First-principles data

* AlIr in Pm-3m, He interstitial defect, most favorable position, He 1-fold coordinated by Al: DFT-r2SCAN (remark: the real crystal is probably full of vacancies, unlike this ideal one) shortest He-Al distance 1.47 Å, distance of He from the nearest ideal Al site 0.92 Å